First-principles data

DFT-r2SCAN predicts that YCoB4 (yttrium cobalt boride) [I4/mmm] has a reflectance (450 nm) of 43 %, a reflectance (550 nm) of 50 %, a reflectance (633 nm) of 53 % and a reflectance (650 nm) of 52 %.
DFT-r2SCAN gives the Ag-Au-Zn compound Ag2Au4Zn9 [P-3m1] a plasma frequency of 6.91 eV, a rms Fermi velocity of 12.9 ×10⁵ m/s, a resistivity times mean free path of 13.7 ×10⁻¹⁶ Ω m², a lowest plasma frequency of 4.51 eV, a highest plasma frequency of 7.84 eV and a resistivity times mean free path along best axis of 10.7 ×10⁻¹⁶ Ω m².
DFT-r2SCAN predicts that ordered ScPt2Sn0.5Si0.5 [Amm2] has a mean interband ε2 from 800 to 2500 nm of 20.
DFT-r2SCAN predicts that Ta2NbMoB4 (tantalum niobium molybdenum boride) [Amm2] has a mean Bader basin volume (Ta) of 12.6 Å³, a mean Bader basin volume (Nb) of 12.4 Å³, a mean Bader basin volume (Mo) of 13.7 Å³ and a mean Bader basin volume (B) of 9.2 Å³.
r2SCAN+rVV10 gives CrNbSe4S [P21/m] an electrons per atom (filled shells, Cr 3d) of 4.8, a band centre from the Fermi level (filled shells, Cr 3d) of -2.07 eV, an electrons per atom (filled shells, Nb 4d) of 4.0, an electrons per atom (filled shells, Se 4p) of 4.3, a band centre from the Fermi level (filled shells, Se 4p) of -3.22 eV and an electrons per atom (filled shells, S 3p) of 4.5.
DFT-r2SCAN predicts that Ca2ZnAl2 [C2/m] has a colour CIELAB (L*) of 81, a colour CIELAB (a*) of 1, a colour CIELAB (b*) of 5 and a colour CIELAB (C*) of 5.
r2SCAN+U shifted to the HSE06 gap predicts that LiCrW2O8 [C2/c] has a refractive index at 589 nm (along b) of 2.22, a refractive index at 589 nm (at 30° from c) of 2.29 and a refractive index at 589 nm (at 31° from a) of 2.36.
r2SCAN+rVV10 gives Cs(C2HO4)(C2H2O4)·2H2O [P-1] a theoretical least direct gap of 3.54 eV.
r2SCAN+rVV10 predicts that C15H8ClFO2 [P-1] has a shear modulus of 4.6 GPa, a Young's modulus of 12.3 GPa, a Poisson ratio of 0.35, a density of 1.62 g/cm³, a hydrostatic bulk modulus of 13.1 GPa and a universal anisotropy index of 10.
DFT-r2SCAN predicts that Na2Cu(OH)4 [Pna21] has an elastic constant (C44) of 26.9 GPa, an elastic constant (C55) of 24.4 GPa and an elastic constant (C66) of 25.0 GPa.
r2SCAN+rVV10 predicts that RbCuCl4 [C2/c] has a distance to the next valence band of 0.00 eV.
r2SCAN+rVV10 predicts that Sr2MnAlTe5 (strontium manganese aluminum telluride) [Cmc21] has a shear modulus of 13.4 GPa, a Young's modulus of 34.3 GPa, a Poisson ratio of 0.28, a density of 5.18 g/cm³, a hydrostatic bulk modulus of 23.6 GPa and a universal anisotropy index of 1.4.